Calculated properties

r²SCAN ΔSCF on r²SCAN+rVV10 geometries predicts that an N atom (in C6H15HfN2; bonded to 2 C and Hf, and to Hf of the surface; N-C 1.47 to 1.49 Å, N-Hf 2.16 Å, N-surface Hf 2.49 Å) of the adsorbed product of the step O-Hf(NEtMe)3* → O-Hf(NEtMe)(NMeCHMe)* + HNEtMe (earlier: Hf(NEtMe)4 binds at O-H and loses NEtMe as HNEtMe) on hydroxylated monoclinic HfO2(-111), with 2.3 terminal OH and 2.3 bridging OH per nm² (coverage 0.76 per nm²) (remark: not checked against measurements; the product may have lower forms) has a binding-energy offset of the N 1s photoemission line from that of N bonded to one Hf and 2 C in Hf(NMeEt)4 gas of 0.48 eV, an initial-state contribution to the N 1s core-level shift relative to N bonded to 2 C and Hf in gas-phase Hf(NEtMe)4 of 1.47 eV and a screening contribution to the N 1s binding energy shift with respect to N bound to 2 C and Hf in gaseous TEMAH of -0.99 eV.

RPBE//rev-vdW-DF2 predicts that *CH2C(O)CHNCH → *CH2C(O)CHNC + *H over Cu(111) has a barrier height from the adsorbed reactant to the transition state of 1.03 eV.

PBEsol ΔSCF on r²SCAN+rVV10 geometries gives a surface Zn atom (bonded to 4 O; 2.5 Å below the adsorbate-free surface's top heavy atom) beside the adsorbed product of the step O-H* + AlMe3 → O-AlMe2* + CH4 on amorphous InGaZnO4 with a surface OH density of 6.9 nm⁻² (at a coverage of 0.86/nm²) (remark: its lab check passed, but had no case like this; one small patch, and a learned potential made the glass; the surface is metastable, as it has a lower form; its calibration, in a metal, may not carry over; the product may have lower forms) a Zn 2p3/2 binding energy (referenced to the vacuum level of the adsorbate-free surface, calibrated to one measured line) of 1025.94 eV.

PBEsol predicts that Dy-doped, O-deficient anatase TiO2 (2 Dy_Ti + 1 V_O in 16 f.u.) (most stable arrangement identified, cell fully relaxed at 0 GPa) (remark: the same calculation in r2SCAN+rVV10 missed its lab check; the rutile cell is partly reconstructed; the rutile cell can't hold a distortion that may lower it; the anatase cell is probably only metastable; these methods wrongly put other TiO2 phases below rutile) has an energy relative to rutile of -47.2 meV per formula unit.

transition-state theory on rev-vdW-DF2//r²SCAN+rVV10 gives tricarbonyl(trimethylenemethane)ruthenium adsorbed on a full inhibitor layer of (dimethylamino)trimethylsilane (bound by SiMe3(NMe2) + H* → SiC3H9* + C2H7N; 3.0 per nm²), less one molecule per cell, on hydroxylated m-ZrO2(-111) with 4.5 bridging OH/nm² (1.33 nm² supercell) (remark: not checked against measurements; with estimated vibrations) an Arrhenius activation energy for molecular desorption (250 °C) of 0.65 eV, a base-10 logarithm of the rate constant for desorption of the intact molecule in s⁻¹ at 150 °C of 9.7, a base-10 logarithm of the rate constant for desorption of the intact molecule in s⁻¹ at 250 °C of 11.2 and a base-10 logarithm of the rate constant for desorption of the intact molecule in s⁻¹ at 350 °C of 12.2.

PBEsol on HSE06 geometries predicts that a silicon-on-carbon antisite defect in 4H-silicon carbide (4H polytype, charge +1, spin 1/2, on the quasi-cubic site of C, about C1 symmetry, nucleus: Si with 4 C at 1.88 to 1.91 Å, 4.8 Å from the atom with the most spin) (remark: rough, as it's sensitive to the k-mesh; the isotropic part lacks core polarization) has a ²⁹Si Fermi contact term of 3.86 MHz and an axial component b of the ²⁹Si hyperfine tensor (A∥ = a + 2b) of -3.56 MHz.

HSE06-D3(BJ)//r²SCAN+rVV10 gives the reaction N-H* + SiH3(NiPr2) → N-SiH3* + HNiPr2 (first ligand exchange) on α-cristobalite SiO2(101) with 4.9 NH2 per nm² (1.63 nm² cell) (remark: r2SCAN+rVV10 missed its lab check on barriers; the surface is metastable, as it has a lower form) a barrier height ΔE‡ referenced to the adsorbed reactant state of 1.31 eV, a transition-state energy relative to the separated reactants of 0.61 eV, a reverse activation energy relative to the adsorbed products of 1.28 eV and an effective activation barrier E_eff (maximum height of any state above any preceding state, desorption included) of 1.31 eV.

PBEsol + SOC + Landauer transport predicts that S at the Σ5 (210)[001] symmetric tilt grain boundary in fcc Ir (substituting for Ir, 6.05 solute atoms per nm²) (remark: the same calculation in r2SCAN missed its lab check on pure metals' clean boundaries; may not be converged) has a ΔRA relative to the clean boundary of 0.383 fΩ m², a resistance-area product of 0.880 fΩ m², an average electron reflection coefficient of 63.3 % and a Landauer conductance per unit area of 0.7192 ×10¹⁵ S/m².

r2SCAN predicts that polar orthorhombic (Pca21) ZrO2 with Si on 6.25% of the cation sites (stress-free, one quasi-random Zr30Si2O64 cell, single domain, axis 1 the long one and 3 along the polarization as counted from fluorite) (remark: not checked against measurements; the polar phase is strongly distorted; uncertain, as one strain is very soft) has a piezoelectric coefficient d33 of -2.9 pm/V, a piezoelectric coefficient d31 of -6.5 pm/V, a piezoelectric coefficient d32 of -1.7 pm/V, a piezoelectric coefficient d15 of -19.7 pm/V and a piezoelectric coefficient d24 of 11.1 pm/V.

r2SCAN predicts that Ge on Ga's site next to interstitial H in wurtzite GaN in P63mc (net spin 1 μB at charge +1 and 0 μB at charge 0, in a metastable form at charge 0) (remark: one charge is never the lowest (negative U); the pair isn't bound at some charges; such values missed their lab check) has a ΔE_rel at q = +1, initial geometry q = 0 of 0.78 eV, a SHR in charge state +1, from the geometry of charge state 0 of 21, an effective phonon frequency ħΩ for charge state +1 in the +1/0 configuration coordinate diagram of 33 meV, a ΔE_rel at q = 0, initial geometry q = +1 of 0.70 eV, a SHR in charge state 0, from the geometry of charge state +1 of 18 and an effective phonon frequency ħΩ for charge state 0 in the +1/0 configuration coordinate diagram of 34 meV.

optB88-vdW//r²SCAN+rVV10 gives the reaction C2F3O2* → CF3* + CO2 at a full inhibitor layer of CF3COOH (bound by CF3COOH → C2O2F3* + ½ H2; 6.3 per nm²) on bare Ru(0001) surface (1.57 nm² supercell) (remark: r2SCAN+rVV10 missed its lab check on layers' densities and losses; other bonds change too; the gaseous product is hardly bound there) a ΔE_rxn (adsorbed products) of 1.64 eV.

r²SCAN+rVV10 predicts that polar orthorhombic (Pca21) Hf0.5Zr0.5O2 with C on 3.12% of the cation sites (stress-free, one SQS (Zr16Hf15CO64), homogeneous switching, polar layers become spacers and spacers become polar) has a mean anion displacement relative to the cations of 0.510 Å and an effective anion charge averaged over the switching path of -1.94 e.

r2SCAN gives one impact of a neutral 50 eV Ar atom on Si(100)-(2×1), with one Cl on each dimer atom (incident at 55° from the normal, on a line that passes 1.76 Å from Cl 1.9 Å above the top and 0.50 Å from Cl 1.9 Å above the top, slab at 0 K, at the moment of the greatest force on the projectile) (remark: not checked against measurements; one trajectory, not a mean) a relative potential energy (reference: substrate at rest, projectile far from the surface) of 21.65 eV.

r²SCAN ΔSCF on r²SCAN+rVV10 geometries gives an S atom (in F2S; bonded to 2 F, and to O of the surface) of reacted SF4 (split into F2OS (with O from the slab, with no bond to the surface), HF (with H from the slab, with no bond to the surface) and F (on Al)) on amorphous Al2O3 with a surface OH density of 7.2 nm⁻² (at a coverage of 0.90/nm²) (remark: its lab check passed, but had no case like this; one small patch, and a learned potential made the glass; the surface is metastable, as it has a lower form; other products may be lower; less sure, as electrons probably drifted into a level that the hole pulls down) a S 2p3/2 binding energy (referenced to the vacuum level of the adsorbate-free surface, calibrated to one measured line) of 174.11 eV.

r2SCAN predicts that N on O's site in amorphous In-Ga oxide (In:Ga = 1:1) (at an O site originally bonded to Ga at 1.84 Å, Ga at 1.84 Å, In at 2.18 Å) (remark: a learned potential made the glass; not checked against measurements, and a related check on crystals missed; one site in one model; includes a lasting rearrangement of the glass) has an ε(1+/1-) − Ev of 1.50 eV.

r²SCAN-D4//ωB97X-D3(BJ) predicts that gaseous WEtF5 (name: ethylpentafluorotungsten) (remark: not checked against measurements) has a vertical ionization potential of 10.66 eV, an adiabatic ionisation potential (AIP) of 9.39 eV, a vertical electron affinity (VEA) of 1.86 eV, an adiabatic electron affinity of 2.38 eV and a negative-ion vertical detachment energy of 2.90 eV.